* wurtzite gallium mononitride, complex formed by tin incorporated on the gallium sublattice and aluminum incorporated on the gallium sublattice, charge +1: r²SCAN (remark: such values missed their lab check, which had only other elements) initial-state Ga 2p core-level binding-energy shift relative to the perfect crystal, averaged over 3 atoms 2.8 Å from the defect center 0.47 eV, initial-state Ga 2p core-level binding-energy shift relative to the perfect crystal, averaged over 2 atoms 3.5 Å from the defect center 0.32 eV, initial-state Ga 2p core-level binding-energy shift relative to the perfect crystal, averaged over 4 atoms 4.2 Å from the defect center 0.29 eV, Ga 2p binding energy shift relative to defect-free bulk in the initial-state approximation (single atom 4.7 Å from the defect centre) 0.25 eV
* beta-gallium sesquioxide, complex formed by zirconium incorporated on the gallium sublattice and aluminum incorporated on the gallium sublattice, charge +1, on the Ga site with 6 O at 1.94 to 2.07 Å: r²SCAN (remark: such values missed their lab check, which had only other elements) Ga 2p binding energy shift relative to defect-free bulk in the initial-state approximation (single atom 4.7 Å from the defect centre) 0.45 eV
* zinc-blende gallium monoarsenide [F-43m, No. 216], complex formed by antisite gallium on the arsenic sublattice and beryllium incorporated on the gallium sublattice, charge +1: r²SCAN (remark: such values missed their lab check, which had only other elements; the ground state's spin is unsure; one k-point can split like atoms by about 0.3 eV) Ga 2p binding energy shift relative to defect-free bulk in the initial-state approximation (single atom 1.4 Å from the defect centre) 0.79 eV, initial-state Ga 2p core-level binding-energy shift relative to the perfect crystal, averaged over 2 atoms 3.3 Å from the defect center -0.11 eV, Ga 2p binding energy shift relative to defect-free bulk in the initial-state approximation (single atom 3.9 Å from the defect centre) 0.87 eV, initial-state Ga 2p core-level binding-energy shift relative to the perfect crystal, averaged over 2 atoms 4.3 Å from the defect center 0.23 eV, Ga 2p binding energy shift relative to defect-free bulk in the initial-state approximation (single atom 4.6 Å from the defect centre) 0.30 eV, initial-state Ga 2p core-level binding-energy shift relative to the perfect crystal, averaged over 2 atoms 4.8 Å from the defect center 0.20 eV
* zinc-blende gallium monophosphide, complex formed by the hydrogen interstitial and tellurium incorporated on the phosphorus sublattice, charge 0: r²SCAN (remark: such values missed their lab check, which had only other elements; one k-point can split like atoms by about 0.3 eV) Ga 2p binding energy shift relative to defect-free bulk in the initial-state approximation (single atom 0.7 Å from the defect centre) -0.71 eV, initial-state P 2p core-level binding-energy shift relative to the perfect crystal, averaged over 3 atoms 2.4 Å from the defect center -0.17 eV, initial-state Ga 2p core-level binding-energy shift relative to the perfect crystal, averaged over 3 atoms 3.8 Å from the defect center -0.13 eV, initial-state Ga 2p core-level binding-energy shift relative to the perfect crystal, averaged over 3 atoms 4.1 Å from the defect center 0.20 eV, initial-state P 2p core-level binding-energy shift relative to the perfect crystal, averaged over 3 atoms 4.4 Å from the defect center -0.09 eV, P 2p binding energy shift relative to defect-free bulk in the initial-state approximation (single atom 4.6 Å from the defect centre) 0.07 eV